r2SCAN molecular dynamics run on N-modified Mo(100) (5.1 N nm⁻² added to the bare surface), recoil ejection of Mo from the surface, out-of-plane outward kick to Mo, recoil energy 7.589 eV, surface bonds 9 Mo-Mo and 2 Mo-N, 0.44 Å below the highest atom, 0.79 nm² cell, T 0 K, one MD run finished: restoring force on Mo at 188.15 fs = 0.45 eV/Å, restoring force on Mo at 261.13 fs = 0.25 eV/Å